According to EAM (force field), the Ti2TaAl9(100) surface (No. 12) (6.8 Å film) has a surface energy of 0.91 J/m².
According to DFT-r2SCAN, the (10-10) surface of LiGaPb2O6 (P-31m) (18.7 Å film) has a surface energy of 1.24 J/m².
According to DFT (LDA), the (11-20) surface of CdZn4S2Se3 (R3m) (7.9 Å film) has an electron affinity of 4.13 eV.
According to revTPSS, the Sb_{Cr} defect in WCr4Ga (No. 216) (1 in 16) (remark: doubtful: it includes the strain energy of another functional's geometry) has a substitution energy of 1.77 eV.
According to DFT-PBEsol, the Sc2ZnGa(110) surface (No. 225) (9.3 Å film) has a surface energy of 1.46 J/m².
According to DFT-r2SCAN, CsAsH (No. 12) has a volume of 29.6 Å³ per atom.
According to DFT-PBEsol, LaBiO3 (Pnma) (remark: without LO-TO splitting) has a highest zone-center phonon of 527 cm⁻¹.
According to SCAN+rVV10, S substituting for O in AgAlO2 (P63/mmc) (6.25% S) has a computed widest gap near the Fermi level of 1.853 eV and a computed gap between filled and empty levels of 1.853 eV. Measurements on undoped AgAlO2 (β, cristobalite type) find a band gap of 2.83 eV.
At the r2SCAN+rVV10 level, the Al_{Hg} defect in Mg2Cd3HgTe6 (No. 156) (1 in 4) shows a computed widest gap near the Fermi level of 0.942 eV and a computed gap between filled and empty levels of 0.000 eV.
At the DFT-HSE06 level, Ni3Pd3C2 (No. 5) shows a computed band gap of 0.00 eV.
At the HSE12s level, the Cs2PtH4(100) surface (No. 136) (15.2 Å film) shows a computed smallest direct gap of 3.979 eV.
According to DFT-HSE06, S substituting for F in CsIF6 (R-3) (1 in 18) (remark: doubtful: it includes the strain energy of another functional's geometry) has a substitution energy of 4.03 eV.
According to TM, the Sn_{Ge}^{0} defect (next to 1 Se and 5 Te) in Sn2Ge4SeTe5 (No. 6) (24-atom cell, from the pure elements) (remark: doubtful: it includes the strain energy of another functional's geometry) has a formation energy of -0.52 eV.
At the DFT-r2SCAN level, K2NaMnCl6 (No. 87) shows a lattice constant a of 6.886 Å and a lattice constant c of 10.71 Å.
According to r2SCAN+D3(BJ)-ATM, the Va_{Zn}^{0} defect in MgCu2Zn4 (No. 139) (28-atom cell, from the pure elements) has a formation energy of 0.52 eV.
At the DFT-HSE06 level, the Ru2AuAl3(110) surface (No. 123) (6.5 Å film) (remark: doubtful) shows a density of states within about 0.2 eV of the Fermi level of 0.352 states/eV per atom.
According to vdW-DF-cx, the SrGeN2(110) surface (No. 122) (8.0 Å film) (remark: doubtful: it includes the strain energy of another functional's geometry) has a surface energy of 1.29 J/m².
At the AM05 level, the Ba_{Ca} defect in Ca2Ni4InSb3 (No. 21) (1 in 6) (remark: doubtful: it includes the strain energy of another functional's geometry) shows a substitution energy of 0.12 eV.
At the r2SCAN+D3(BJ) level, HfP2O6ClF (No. 156) (remark: doubtful) shows an electron effective mass of 1.07 electron masses.
At the DFT-r2SCAN level, the Rh3NiGa2(110) surface (No. 123) (4.2 Å film) shows a spin polarisation near the Fermi level of -35.81 % and a largest spin moment on one atom of 1.089 μB.
At the DFT-PBEsol level, the Al_{V} defect in kagome-staircase nickel orthovanadate (1 in 4) shows a substitution energy of 1.12 eV.
At the DFT-HSE06 level, the P_{O} defect (site 2 of 2) in Y3ScO6 (No. 148) (1 in 24) shows a substitution energy of 6.96 eV.
At the MACE-MPA-0 (machine-learned potential) level, HfZrAg (No. 123) shows a volume of 21.0 Å³ per atom.
At the PET-OMAD-S (machine-learned potential) level, a neutral Pt vacancy (5-fold site) in La2Pt3InSi4 (P-4m2) (30-atom cell, from the pure elements) shows a formation energy of 2.04 eV.
At the SG4 level, AgIn (No. 191) shows a density of states within about 0.4 eV of the Fermi level of 0.363 states/eV per atom.
At the optB86b-vdW level, the Va_{Na}^{0} defect in sodium fluorotitanate (No. 162) (27-atom cell) shows a net spin moment of the cell of 1 μB and a largest spin moment on one atom of 0.150 μB.
At the HISS+SOC level, a thin film exposing the (110) face of Cs2RbScF6 (about 13 Å thick (on the ordered crystal's own axes), with Cl for the outermost F) shows a computed band gap of 5.23 eV.
According to DFT-r2SCAN, the Ti_{Zr}^{0} defect in ordered Zr0.2Ti0.8Fe (No. 123) (40-atom cell, from the pure elements) has a formation energy of -0.63 eV.
According to r2SCAN+rVV10+SOC, Ge substituting for C (next to 4 Si) in Ti2Si3C5 (Imm2) (1 in 25) (remark: doubtful: it includes the strain energy of another functional's geometry) has a substitution energy of 2.64 eV.
According to DFT-PBEsol, the Va_{Br}^{0} defect in ordered FrCl0.25Br0.75 (No. 221) (32-atom cell) (remark: doubtful: the moment doesn't fit the electron count, so bands are partly filled on this k-mesh) has a net spin moment of the cell of 0.750 μB and a largest spin moment on one atom of 0.018 μB.
According to DFT-PBEsol, Nb substituting for Ta (site 3 of 3) in Ta5Mo3 (C2/m) (1 in 15) has a substitution energy of 0.07 eV.
According to DFT-r2SCAN, FeCo3Al2 (No. 123) has a density of states within about 0.4 eV of the Fermi level of 0.278 states/eV per atom, a spin polarisation near the Fermi level of 17.20 % and a largest spin moment on one atom of 3.042 μB.